First-principles data

formula, space group, case, theory, mean atomic volume [A^3/atom]
GeHfO₃, "Pm3̄m, no. 221", -, HSE, 13.4
CdAs₂ (cadmium diarsenide), "I4₁22, no. 98", +2% isotropic strain within the (110) plane, HSE, 26.2